First-principles data

According to r2SCAN+rVV10, a Tl(10-10)/Nb5Ge3(101) junction has a work per unit area to separate the interface into two free surfaces of 1.90 J/m², a shortest nearest-neighbour distance across the interface of 2.93 angstrom and a contact potential difference Φ(Tl) − Φ(Nb5Ge3) of -0.0806 eV.
At the r2SCAN+rVV10 level, a TeO2(101)/SrMg2Bi2(10-11) junction shows a work per unit area to separate the interface into two free surfaces of 0.918 J/m², a shortest nearest-neighbour distance across the interface of 1.96 angstrom and an interface dipole potential of 0.0221 eV.
According to r2SCAN+rVV10, a W5Si3(110)/Mo5Si3(110) junction has a work per unit area to separate the interface into two free surfaces of 5.61 J/m², a shortest nearest-neighbour distance across the interface of 2.51 angstrom and a contact potential difference Φ(W5Si3) − Φ(Mo5Si3) of -0.184 eV.
At the r2SCAN+rVV10 level, a LiCl(100)/KF(100) junction shows a work per unit area to separate the interface into two free surfaces of 0.381 J/m², a shortest nearest-neighbour distance across the interface of 2.57 angstrom and an interface dipole potential of 2.44 eV.
At the r2SCAN+rVV10 level, Fm-3m Au(100) on P-3m1 La2O2S(0001) (remark: this method failed a lab check: work of separation) shows a work per unit area to separate the interface into two free surfaces of 0.910 J/m².
According to r2SCAN+rVV10, a Pt(111)/InN(0001)B junction, coincidence cell 2 (remark: this method failed a lab check: work of separation) has a work per unit area to separate the interface into two free surfaces of 2.71 J/m².
At the r2SCAN+rVV10 level, a cubic CdS(100)/RuSe2(100) junction shows a work per unit area to separate the interface into two free surfaces of 1.00 J/m², a shortest nearest-neighbour distance across the interface of 2.58 angstrom and an interface dipole potential of -0.476 eV.
According to r2SCAN+rVV10, a Zr2Si(101)/AlN(10-10) junction (remark: this method failed a lab check: work of separation) has a work per unit area to separate the interface into two free surfaces of 2.24 J/m².
According to r2SCAN+rVV10, a TlCl(100)/BeO(10-10) junction has a work per unit area to separate the interface into two free surfaces of 0.227 J/m², a shortest nearest-neighbour distance across the interface of 3.06 angstrom and an interface dipole potential of -0.0327 eV.
At the r2SCAN+rVV10 level, a Mg(0001)/Ir(111) junction shows a work per unit area to separate the interface into two free surfaces of 3.52 J/m², a shortest nearest-neighbour distance across the interface of 2.54 angstrom and a contact potential difference Φ(Mg) − Φ(Ir) of -1.77 eV.
At the r2SCAN+rVV10 level, a MoC(10-10)/cubic ZnS(110) junction (remark: this method failed a lab check: work of separation) shows a work per unit area to separate the interface into two free surfaces of 1.02 J/m².
At the r2SCAN+rVV10 level, a BaO(100)/V2MoO8(100) junction shows a work per unit area to separate the interface into two free surfaces of 2.21 J/m², a shortest nearest-neighbour distance across the interface of 1.84 angstrom and an interface dipole potential of -3.64 eV.
At the r2SCAN+rVV10 level, a KCl(100)/SrAu2O4(112) junction shows a work per unit area to separate the interface into two free surfaces of 0.333 J/m², a shortest nearest-neighbour distance across the interface of 2.67 angstrom and an interface dipole potential of -0.871 eV.
At the r2SCAN+rVV10 level, a V5Si3(101)/4H SiC(10-10) junction (remark: this method failed a lab check: work of separation) shows a work per unit area to separate the interface into two free surfaces of 3.68 J/m².
According to r2SCAN+rVV10, a Mg4Ta2O9(0001)/WSe2(0001) junction has a work per unit area to separate the interface into two free surfaces of 0.430 J/m², a shortest nearest-neighbour distance across the interface of 2.82 angstrom and an interface dipole potential of 0.00362 eV.
According to r2SCAN+rVV10, an In(101)/Be2C(111) junction (remark: this method failed a lab check: work of separation) has a work per unit area to separate the interface into two free surfaces of 0.608 J/m².
At the r2SCAN+rVV10 level, a BaCl2(100)/AlAs(110) junction shows a work per unit area to separate the interface into two free surfaces of 0.616 J/m², a shortest nearest-neighbour distance across the interface of 2.30 angstrom and an interface dipole potential of -1.32 eV.
At the r2SCAN+rVV10 level, a SrF2(111)/CsS(101) junction, coincidence cell 4 shows a work per unit area to separate the interface into two free surfaces of 0.328 J/m², a shortest nearest-neighbour distance across the interface of 2.78 angstrom and an interface dipole potential of 2.28 eV.
At the r2SCAN+rVV10 level, a NaF(100)/Y6WO12(01-12) junction shows a work per unit area to separate the interface into two free surfaces of 0.607 J/m², a shortest nearest-neighbour distance across the interface of 2.16 angstrom and an interface dipole potential of -1.56 eV.
At the r2SCAN+rVV10 level, Fm-3m RbBr(100) on Pm-3m CsPbF3(100) shows a work per unit area to separate the interface into two free surfaces of 0.387 J/m², a shortest nearest-neighbour distance across the interface of 2.81 angstrom and an interface dipole potential of 0.925 eV.
According to r2SCAN+rVV10, a TbAs(100)/NaBr(100) junction (remark: this method failed a lab check: work of separation) has a work per unit area to separate the interface into two free surfaces of 0.828 J/m².
According to r2SCAN+rVV10, a LaTe(100)/WB2(0001) junction has a work per unit area to separate the interface into two free surfaces of 2.23 J/m², a shortest nearest-neighbour distance across the interface of 2.61 angstrom and a contact potential difference Φ(LaTe) − Φ(WB2) of -3.61 eV.
According to r2SCAN+rVV10, a TiN(100)/Ni3S2(10-11) junction has a work per unit area to separate the interface into two free surfaces of 1.27 J/m², a shortest nearest-neighbour distance across the interface of 1.88 angstrom and a contact potential difference Φ(TiN) − Φ(Ni3S2) of -1.88 eV.
According to r2SCAN+rVV10, Fm-3m Pt(110) on Pnma ZrPtGe(001), fit 3 has a work per unit area to separate the interface into two free surfaces of 4.44 J/m², a shortest nearest-neighbour distance across the interface of 2.42 angstrom and a contact potential difference Φ(Pt) − Φ(ZrPtGe) of 0.972 eV.